## beta-Ga2O3 (C2/m), Sb on Ga's site, octahedral Ga site, neutral, 1e20 defects/cm³
HSE06 (partly with r2SCAN force constants) + T-matrix and Boltzmann transport results
remark: the same calculation in r2SCAN missed its lab check; the longest shear waves are probably too slow
mean phonon-defect scattering rate (1 THz): 0.69 ns⁻¹

## w-AlN, interstitial Cl ($\mathrm{Cl_{i}}$), charge +1, defect conc. 1E20 cm-3, w/o free-carrier scattering
HSE06 (partly with r2SCAN force constants) + T-matrix and Boltzmann transport results
remark: the same calculation in r2SCAN missed its lab check on dopants that give free carriers; the defect's scattering is probably a little low
mean phonon-defect scattering rate (2 THz): 1.6 ns⁻¹
mean phonon-defect scattering rate (3 THz): 14 ns⁻¹
mean phonon-defect scattering rate (4 THz): 160 ns⁻¹
mean phonon-defect scattering rate (6 THz): 140 ns⁻¹
mean phonon-defect scattering rate (8 THz): 140 ns⁻¹
mean phonon-defect scattering rate (12 THz): 150 ns⁻¹

## 3C-SiC (F$\bar{4}$3m), Sr at the Si position (SrSi), defect density 1e20 cm-3, +2 charge state, 2 unpaired spins, electron-phonon scattering not included
PBEsol (partly with r2SCAN force constants) + T-matrix and Boltzmann transport results
remark: the same calculation in r2SCAN missed its lab check on dopants that give free carriers; the defect's scattering is probably a little low; leaves out scattering by the defect's spin or reorientation; from a small supercell, whose images affect the defect strongly
mean phonon-defect scattering rate (2 THz): 140 ns⁻¹
mean phonon-defect scattering rate (3 THz): 480 ns⁻¹
mean phonon-defect scattering rate (4 THz): 64 ns⁻¹
mean phonon-defect scattering rate (6 THz): 64 ns⁻¹
mean phonon-defect scattering rate (8 THz): 150 ns⁻¹
mean phonon-defect scattering rate (12 THz): 120 ns⁻¹

## zinc-blende Ge$_{0.5}$Si$_{0.5}$, Pb at the Si position (PbSi), modeled as ordered, uncharged defects at 1E20/cm³
PBEsol (partly with r2SCAN force constants) + T-matrix and Boltzmann transport results
remark: the same calculation in r2SCAN missed its lab check; the real, disordered material conducts heat much less well
mean phonon-defect scattering rate (0.5 THz): 0.094 ns⁻¹
mean phonon-defect scattering rate (1 THz): 3.8 ns⁻¹
mean phonon-defect scattering rate (1.5 THz): 400 ns⁻¹
mean phonon-defect scattering rate (2 THz): 34 ns⁻¹
mean phonon-defect scattering rate (3 THz): 47 ns⁻¹
mean phonon-defect scattering rate (4 THz): 52 ns⁻¹

## ZB GaAs, H at the As position (HAs), neutral, off-site H, vacancy–interstitial-like, defect concentration 1×10²⁰ cm⁻³
HSE06 (partly with r2SCAN force constants) + T-matrix and Boltzmann transport results
remark: the same calculation in r2SCAN missed its lab check; from a small supercell, whose images affect the defect strongly; rough, as an atom is too loosely held to be harmonic
mean phonon-defect scattering rate (0.5 THz): 0.59 ns⁻¹
mean phonon-defect scattering rate (1 THz): 19 ns⁻¹
mean phonon-defect scattering rate (1.5 THz): 160 ns⁻¹
mean phonon-defect scattering rate (2 THz): 98 ns⁻¹
mean phonon-defect scattering rate (3 THz): 94 ns⁻¹
mean phonon-defect scattering rate (4 THz): 190 ns⁻¹

## cubic diamond (C), substitutional Y (YC), neutral charge state, 1 unpaired electron, defect concentration 1 × 10²⁰ cm⁻³
r2SCAN + T-matrix and Boltzmann transport results
remark: this method missed its lab check; leaves out scattering by the defect's spin or reorientation; rough, as a distortion around the defect is nearly unstable
mean phonon-defect scattering rate (4 THz): 650 ns⁻¹
mean phonon-defect scattering rate (6 THz): 430 ns⁻¹
mean phonon-defect scattering rate (8 THz): 56 ns⁻¹
mean phonon-defect scattering rate (12 THz): 100 ns⁻¹
mean phonon-defect scattering rate (16 THz): 180 ns⁻¹
mean phonon-defect scattering rate (24 THz): 150 ns⁻¹

## cubic BAs (F$\bar{4}$3m), interstitial Na ($\mathrm{Na_{i}}$), charge +1, defect conc. 1E20 cm-3, w/o free-carrier scattering
PBEsol (partly with r2SCAN force constants) + T-matrix and Boltzmann transport results
remark: the same calculation in r2SCAN missed its lab check on dopants that give free carriers
mean phonon-defect scattering rate (1.5 THz): 0.16 ns⁻¹
mean phonon-defect scattering rate (2 THz): 0.57 ns⁻¹
mean phonon-defect scattering rate (3 THz): 3.9 ns⁻¹
mean phonon-defect scattering rate (4 THz): 25 ns⁻¹
mean phonon-defect scattering rate (6 THz): 99 ns⁻¹
mean phonon-defect scattering rate (8 THz): 77 ns⁻¹

## diamond cubic Si (Fd$\bar{3}$m), substitutional Y (YSi), charge state +1, off-center Y, free-carrier scattering neglected, defect concentration 1×10²⁰ cm⁻³
r2SCAN + T-matrix and Boltzmann transport results
remark: this method missed its lab check on dopants that give free carriers; rough, as its electronic state depends on the k-points; sensitive to a small gap between the defect's levels
mean phonon-defect scattering rate (1 THz): 0.66 ns⁻¹
mean phonon-defect scattering rate (1.5 THz): 16 ns⁻¹
mean phonon-defect scattering rate (2 THz): 170 ns⁻¹
mean phonon-defect scattering rate (3 THz): 92 ns⁻¹
mean phonon-defect scattering rate (4 THz): 190 ns⁻¹
mean phonon-defect scattering rate (6 THz): 160 ns⁻¹

## bixbyite In2O3 (Ia-3), Sb on In's site, S6-symmetric In site, charge +2, no free-carrier scattering, 1e20 defects/cm³
r2SCAN + T-matrix and Boltzmann transport results
remark: this method missed its lab check on dopants that give free carriers; the defect's scattering is probably a little low
mean phonon-defect scattering rate (0.5 THz): 0.0060 ns⁻¹
mean phonon-defect scattering rate (1 THz): 0.096 ns⁻¹
mean phonon-defect scattering rate (1.5 THz): 0.52 ns⁻¹
mean phonon-defect scattering rate (2 THz): 1.8 ns⁻¹
mean phonon-defect scattering rate (3 THz): 17 ns⁻¹
mean phonon-defect scattering rate (4 THz): 43 ns⁻¹

## alpha-Al$_2$O$_3$, interstitial Ni ($\mathrm{Ni_{i}}$), defect density 1e20 cm-3, +2 charge state, 2 unpaired spins, electron-phonon scattering not included
r2SCAN + T-matrix and Boltzmann transport results
remark: this method missed its lab check on dopants that give free carriers; the defect's scattering is probably a little low; leaves out scattering by the defect's spin or reorientation
mean phonon-defect scattering rate (2 THz): 1.1 ns⁻¹
mean phonon-defect scattering rate (3 THz): 6.0 ns⁻¹
mean phonon-defect scattering rate (4 THz): 22 ns⁻¹
mean phonon-defect scattering rate (6 THz): 240 ns⁻¹
mean phonon-defect scattering rate (8 THz): 180 ns⁻¹
mean phonon-defect scattering rate (12 THz): 190 ns⁻¹

## rutile SnO$_2$, F at the O position (FO), charge +1, defect conc. 1E20 cm-3, w/o free-carrier scattering
HSE06 (partly with r2SCAN force constants) + T-matrix and Boltzmann transport results
remark: the same calculation in r2SCAN missed its lab check on dopants that give free carriers; the defect's scattering is probably a little low
mean phonon-defect scattering rate (1.5 THz): 0.21 ns⁻¹
mean phonon-defect scattering rate (2 THz): 0.87 ns⁻¹
mean phonon-defect scattering rate (3 THz): 8.6 ns⁻¹
mean phonon-defect scattering rate (4 THz): 15 ns⁻¹
mean phonon-defect scattering rate (6 THz): 34 ns⁻¹
mean phonon-defect scattering rate (8 THz): 47 ns⁻¹

## BN (F-43m), interstitial O, neutral, 1e20 defects/cm³
HSE06 (partly with r2SCAN force constants) + T-matrix and Boltzmann transport results
remark: the same calculation in r2SCAN missed its lab check; from a small supercell, whose images affect the defect strongly
mean phonon-defect scattering rate (3 THz): 0.20 ns⁻¹
mean phonon-defect scattering rate (4 THz): 0.75 ns⁻¹
mean phonon-defect scattering rate (6 THz): 8.3 ns⁻¹
mean phonon-defect scattering rate (8 THz): 170 ns⁻¹
mean phonon-defect scattering rate (12 THz): 95 ns⁻¹
mean phonon-defect scattering rate (16 THz): 100 ns⁻¹

## wurtzite GaN (P63mc), interstitial Cu, charge +1, no free-carrier scattering, 1e20 defects/cm³
HSE06 (partly with r2SCAN force constants) + T-matrix and Boltzmann transport results
remark: the same calculation in r2SCAN missed its lab check on dopants that give free carriers; the defect's scattering is probably a little low
mean phonon-defect scattering rate (1 THz): 0.076 ns⁻¹
mean phonon-defect scattering rate (1.5 THz): 0.52 ns⁻¹
mean phonon-defect scattering rate (2 THz): 2.6 ns⁻¹
mean phonon-defect scattering rate (3 THz): 86 ns⁻¹
mean phonon-defect scattering rate (4 THz): 91 ns⁻¹
mean phonon-defect scattering rate (6 THz): 92 ns⁻¹

## zinc-blende InAs (F$\bar{4}$3m), Zn at the In position (ZnIn), charge -1, defect conc. 1E20 cm-3, w/o free-carrier scattering
PBEsol (partly with r2SCAN force constants) + T-matrix and Boltzmann transport results
remark: the same calculation in r2SCAN missed its lab check on dopants that give free carriers; the defect's scattering is probably a little low; the change in the bonds probably reaches beyond the atoms calculated; the host's gap nearly or wholly closes in this functional
mean phonon-defect scattering rate (0.5 THz): 0.027 ns⁻¹
mean phonon-defect scattering rate (1 THz): 0.96 ns⁻¹
mean phonon-defect scattering rate (1.5 THz): 23 ns⁻¹
mean phonon-defect scattering rate (2 THz): 17 ns⁻¹

## zinc-blende InP, S at the P position (SP), charge +1, defect conc. 1E20 cm-3, w/o free-carrier scattering
PBEsol (partly with r2SCAN force constants) + T-matrix and Boltzmann transport results
remark: the same calculation in r2SCAN missed its lab check on dopants that give free carriers; the defect's scattering is probably a little low
mean phonon-defect scattering rate (0.5 THz): 0.0036 ns⁻¹
mean phonon-defect scattering rate (1 THz): 0.15 ns⁻¹
mean phonon-defect scattering rate (1.5 THz): 3.4 ns⁻¹
mean phonon-defect scattering rate (2 THz): 13 ns⁻¹
mean phonon-defect scattering rate (3 THz): 2.6 ns⁻¹

## diamond-cubic Ge, substitutional Ta (TaGe), defect density 1e20 cm-3, -1 charge state, 2 unpaired spins, electron-phonon scattering not included
PBEsol (partly with r2SCAN force constants) + T-matrix and Boltzmann transport results
remark: the same calculation in r2SCAN missed its lab check on dopants that give free carriers; leaves out scattering by the defect's spin or reorientation; from a small supercell, whose images affect the defect strongly; the host's gap nearly or wholly closes in this functional; sensitive to a small gap between the defect's levels
mean phonon-defect scattering rate (0.5 THz): 0.18 ns⁻¹
mean phonon-defect scattering rate (1 THz): 4.6 ns⁻¹
mean phonon-defect scattering rate (1.5 THz): 210 ns⁻¹
mean phonon-defect scattering rate (2 THz): 120 ns⁻¹
mean phonon-defect scattering rate (3 THz): 74 ns⁻¹
mean phonon-defect scattering rate (4 THz): 17 ns⁻¹

## β-Si$_3$N$_4$, Er at the Si position (ErSi), charge -1, defect conc. 1E20 cm-3, w/o free-carrier scattering
PBEsol (partly with r2SCAN force constants) + T-matrix and Boltzmann transport results
remark: the same calculation in r2SCAN missed its lab check on dopants that give free carriers; the defect's scattering is probably a little low; this method makes the pure crystal's conductivity far too high
mean phonon-defect scattering rate (2 THz): 170 ns⁻¹
mean phonon-defect scattering rate (3 THz): 550 ns⁻¹
mean phonon-defect scattering rate (4 THz): 200 ns⁻¹
mean phonon-defect scattering rate (6 THz): 200 ns⁻¹
mean phonon-defect scattering rate (8 THz): 190 ns⁻¹
mean phonon-defect scattering rate (12 THz): 150 ns⁻¹

## wurtzite ZnO, interstitial H ($\mathrm{H_{i}}$), charge +1, defect conc. 1E20 cm-3, w/o free-carrier scattering
r2SCAN + T-matrix and Boltzmann transport results
remark: this method missed its lab check on dopants that give free carriers; the defect's scattering is probably a little low; rough, as an atom is too loosely held to be harmonic
mean phonon-defect scattering rate (1.5 THz): 160 ns⁻¹
mean phonon-defect scattering rate (2 THz): 69 ns⁻¹
mean phonon-defect scattering rate (3 THz): 56 ns⁻¹
mean phonon-defect scattering rate (4 THz): 53 ns⁻¹

## monoclinic ZrO$_2$, Sb at the Zr position (SbZr), charge +1, defect conc. 1E20 cm-3, w/o free-carrier scattering
PBEsol (partly with r2SCAN force constants) + T-matrix and Boltzmann transport results
remark: the same calculation in r2SCAN missed its lab check on dopants that give free carriers; the defect's scattering is probably a little low; the host's anharmonic force constants fit less well than usual
mean phonon-defect scattering rate (1.5 THz): 16 ns⁻¹
mean phonon-defect scattering rate (2 THz): 120 ns⁻¹
mean phonon-defect scattering rate (3 THz): 47 ns⁻¹
mean phonon-defect scattering rate (4 THz): 42 ns⁻¹
mean phonon-defect scattering rate (6 THz): 49 ns⁻¹
mean phonon-defect scattering rate (8 THz): 67 ns⁻¹

## MgO (Fm$\bar{3}$m), interstitial Cu ($\mathrm{Cu_{i}}$), charge +1, defect conc. 1E20 cm-3, w/o free-carrier scattering
r2SCAN + T-matrix and Boltzmann transport results
remark: this method missed its lab check on dopants that give free carriers; the defect's scattering is probably a little low; rough, as an atom is too loosely held to be harmonic
mean phonon-defect scattering rate (2 THz): 910 ns⁻¹
mean phonon-defect scattering rate (3 THz): 570 ns⁻¹
mean phonon-defect scattering rate (4 THz): 310 ns⁻¹
mean phonon-defect scattering rate (6 THz): 320 ns⁻¹
mean phonon-defect scattering rate (8 THz): 180 ns⁻¹
mean phonon-defect scattering rate (12 THz): 280 ns⁻¹